First-principles data

[HSE06 on r2SCAN geometries] a-In-Zn-O (cation ratio In:Zn = 2:1), In atom (neighbours O at 2.14, 2.14, 2.21, 2.23, 2.26 and 2.29 Å; nearest metal Zn at 3.02 Å; 4.92 Å from the defect) at an O vacancy with one H 3.3 Å away (charge 0; as H on metal; the missing O was bonded to 1 In and 2 Zn; the metals nearest to the vacant site are In at 2.0 Å, In at 2.0 Å, In at 2.6 Å, In at 2.7 Å and In at 3.8 Å) (remark: not checked against measurements; a learned potential made the glass; it may ionize in a larger cell; this method's Ga and In couplings were 30 to 70% too small in two measured radicals; the isotropic part lacks core polarization; this form is never the stable one in HSE06): isotropic hyperfine parameter a for In-115 = 90.0 MHz, A_min(¹¹⁵In) (hyperfine principal value of smallest magnitude) = 87.0 MHz, principal value of A(¹¹⁵In) with the second-largest magnitude = 87.0 MHz, ¹¹⁵In HFCC (largest-magnitude principal component) = 96.0 MHz
[LAK on r2SCAN geometries] InGaZnO₄ (amorphous, low density, 5.53 g/cm³), In atom (neighbours O at 2.14, 2.15, 2.18, 2.25 and 2.31 Å; nearest metal Ga at 3.13 Å; 2.06 Å from the defect) at an O vacancy with one H 2.1 Å away (charge 0; as H on metal; the missing O was bonded to 2 In and 1 Zn; the metals nearest to the vacant site are In at 2.1 Å, In at 2.1 Å, Zn at 2.4 Å, Zn at 3.6 Å and Zn at 3.6 Å) (remark: not checked against measurements; a learned potential made the glass; the structure isn't a minimum in HSE06; it may ionize in a larger cell; the isotropic part lacks core polarization; this form is never the stable one in HSE06): isotropic hyperfine parameter a for In-115 = 1337 MHz, A_min(¹¹⁵In) (hyperfine principal value of smallest magnitude) = 1298 MHz, principal value of A(¹¹⁵In) with the second-largest magnitude = 1300 MHz, ¹¹⁵In HFCC (largest-magnitude principal component) = 1413 MHz